Computed values

crystal; symmetry; method; static k value
ZnBaO2; P3121; r²SCAN+D3(BJ); 13